Computed values

We ran DFT (r2SCAN) on a neutral vacancy on the sulfur sublattice (2-fold site) in Bi₂S₃ (bismuth sulfide) [No. 2] (Bi-rich limit, 30-atom supercell) and found that its defect formation energy is 0.96 eV.
We ran hybrid DFT (HSE06) on a neutral interstitial oxygen atom in zirconium titanium niobium nitride (ZrTi₄NbN₆) [No. 156] (pure-element reservoirs, 48-atom supercell) (remark: doubtful: it includes the strain energy of another functional's geometry) and found that its defect formation energy is 1.02 eV.
When a neutral F interstitial in HfTiSe4 [Imma] (24-atom cell, from the pure elements) is calculated with SevenNet-l3i5 (machine-learned potential), the defect formation energy is -0.90 eV.
We ran hybrid DFT (HSE06) on a neutral vacancy on the carbon sublattice in V₂LaSi₂C [No. 123] (pure-element reservoirs, 24-atom supercell) (remark: doubtful: it includes the strain energy of another functional's geometry) and found that its defect formation energy is 1.08 eV.
We ran SOGGA on a neutral interstitial oxygen atom in Sc-Hf-Pt compound ScHf₂Pt₉ [No. 123] (pure-element reservoirs, 24-atom supercell) (remark: doubtful: it includes the strain energy of another functional's geometry) and found that its defect formation energy is 0.88 eV.
When a neutral vacancy on the cadmium sublattice (site 5 of 5) in Cd₅MgSe₂Te₄ [No. 156] (pure-element reservoirs, 36-atom supercell) is calculated with rev-vdW-DF2 (remark: doubtful: it includes the strain energy of another functional's geometry), the defect formation energy is 3.08 eV.
We ran DFT (r2SCAN) on a neutral I vacancy (3-fold site) in vacancy-ordered double perovskite Rb2TeI6 [P4/mnc] (36-atom cell, from the pure elements) and found that its defect formation energy is 1.18 eV.
When a neutral Cu-on-Ir antisite in Ba2IrCu [R3m] (28-atom cell, from the pure elements) is calculated with r2SCAN+rVV10 (remark: doubtful: it includes the strain energy of another functional's geometry), the defect formation energy is 0.41 eV.
When a neutral vacancy on the antimony sublattice (site 6 of 6) in gallium aluminum antimonide (Ga₅AlSb₆) [No. 6] (pure-element reservoirs, 24-atom supercell) is calculated with DFT (r2SCAN), the defect formation energy is 3.22 eV.
We ran DFT (PBEsol) on a neutral vacancy on the platinum sublattice (site 2 of 6) in W-Pt compound W₃Pt₁₁ [No. 6] (Pt-rich limit, 28-atom supercell) and found that its defect formation energy is 1.90 eV.
When a neutral Te-on-Co antisite in CoTeBr [Pmmn] (24-atom cell, from the pure elements) is calculated with hybrid DFT (HSE06) (remark: doubtful: it includes the strain energy of another functional's geometry), the defect formation energy is 1.22 eV.
We ran BEEF-vdW on a neutral V vacancy in Nb4VSi3 [C2/c] (32-atom cell, from the pure elements) (remark: doubtful: it includes the strain energy of another functional's geometry) and found that its defect formation energy is 2.97 eV.
We ran DFT (PBEsol) on the neutral bromine self-interstitial in cesium tin bromide (CsSn₂Br₅) [No. 69] (pure-element reservoirs, 32-atom supercell) and found that its defect formation energy is 1.11 eV.
We ran DFT (PBEsol) on neutral antisite ruthenium on the bismuth sublattice (site 1 of 2) in sodium ruthenium bismuth oxide (NaRuBi₂O₆) [No. 146] (pure-element reservoirs, 30-atom supercell) and found that its defect formation energy is 1.62 eV.
When neutral antisite arsenic on the aluminum sublattice (site 2 of 2) in Al₃In₂P₂As₃ [No. 5] (pure-element reservoirs, 30-atom supercell) is calculated with DFT (r2SCAN), the defect formation energy is 2.83 eV.
We ran PET-MAD-S 1.6 (machine-learned potential) on a neutral vacancy on the selenium sublattice (5-fold site) in magnesium yttrium scandium selenide (MgY₃Sc₃Se₈) [No. 166] (pure-element reservoirs, 30-atom supercell) and found that its defect formation energy is 4.42 eV.